Simulation summary

ZrNi2Si2 (I4/mmm) (+2% biaxial strain in the (100) plane) was studied in r2SCAN+SOC, where its density of states within about 0.2 eV of the Fermi energy equals 0.588 states/eV per atom.
Within DFT (r2SCAN), Al$_5$Cu$_2$Ni$_2$Rh (P4mm, #99) (biaxially strained by +1% in the (001) plane, cell otherwise fixed) is found to have a density of states within about 0.2 eV of the Fermi energy of 0.347 states/eV per atom, an E$_{strained}$ − E$_{unstrained}$ of 2.718 meV/atom and an average in-plane normal stress (+ tensile, − compressive) of 3.357 GPa.
CoTa$_3$ (Cmcm, #63) was studied in GAM (remark: doubtful: a missing or small moment may come from starting with too little spin, or none), where its density of states within about 0.2 eV of the Fermi energy equals 1.115 states/eV per atom.
Within DFT (r2SCAN), TiMo4Ru (C2/m) is found to have a density of states within about 0.2 eV of the Fermi energy of 0.729 states/eV per atom.
Mn$_4$WTi$_5$ (P4/mmm, #123) (external pressure of 4 GPa) was studied in DFT (r2SCAN), where its density of states within about 0.2 eV of the Fermi energy equals 1.072 states/eV per atom.
Within DFT (r2SCAN), Ga$_2$Hf$_4$GeC (P-3m1, #164) is found to have a density of states within about 0.2 eV of the Fermi energy of 0.576 states/eV per atom.
Within DFT-PBEsol, HfPd$_5$ (Cmmm, #65) is found to have a density of states within about 0.2 eV of the Fermi energy of 0.438 states/eV per atom.
Within DFT-PBEsol, Ni$_3$Se$_4$ (C2/m, #12) (in the Pd$_3$Se$_4$ lattice) is found to have a density of states within about 0.2 eV of the Fermi energy of 0.667 states/eV per atom.
Within hybrid DFT (HSE06), TaNb$_2$SiGe$_5$ (C2, #5) ((001)-plane biaxial strain: +2.4%) is found to have a density of states within about 0.2 eV of the Fermi energy of 0.316 states/eV per atom, an E$_{strained}$ − E$_{unstrained}$ of 19.74 meV/atom and an average in-plane normal stress (+ tensile, − compressive) of 7.966 GPa.
InB$_4$P$_4$Sb (R3m, #160) was studied in DFT-PBEsol, where its density of states within about 0.2 eV of the Fermi energy equals 0.159 states/eV per atom.
Within DFT (LDA), Ta (Pm-3n) is found to have a density of states within about 0.2 eV of the Fermi energy of 1.050 states/eV per atom.
Within LDA+SOC, UFe4C4 (I4/m) is found to have a density of states within about 0.2 eV of the Fermi energy of 1.310 states/eV per atom, a maximum local spin moment of 0.059 μB and a maximum absolute m$_{orb}$ over all atomic sites of 0.032 μB.
Ni$_2$Pt$_2$Co$_3$Mn (P-4m2, #115) was studied in DFT (LDA), where its density of states within about 0.2 eV of the Fermi energy equals 1.273 states/eV per atom, its electron spin polarization in an energy window around E$_F$ equals -7.74 %, its G$_{VRH}$ equals 115.3 GPa, its modulus of elasticity (Hill average) equals 294.2 GPa, its elastic stiffness coefficient c$_{11}$ equals 325.7 GPa and its elastic stiffness coefficient c$_{12}$ equals 177.7 GPa.
Within DFT-PBEsol, V$_2$Zr$_2$B$_3$ (C2/m, #12) ((010)-plane biaxial strain: +1%) is found to have a density of states within about 0.2 eV of the Fermi energy of 0.684 states/eV per atom, an E$_{strained}$ − E$_{unstrained}$ of 2.214 meV/atom and an average in-plane normal stress (+ tensile, − compressive) of 2.655 GPa.
Ni$_4$CoFe$_2$ (Imm2, #44) was studied in GAM, where its density of states within about 0.2 eV of the Fermi energy equals 0.953 states/eV per atom, its electron spin polarization in an energy window around E$_F$ equals -71.85 % and its maximum local spin moment equals 2.875 μB.
La3BiSe2 (P-3m1) was studied in LAK, where its density of states within about 0.2 eV of the Fermi energy equals 0.469 states/eV per atom.